Simulation summary

crystal  symmetry  case  functional  CBM effective mass [m₀]
cubic In4SbP3  P-43m, No. 215  -  r²SCAN+D3(BJ)-ATM  0.04
PbMg3S4  R3m  at 4 GPa  BLYP  0.79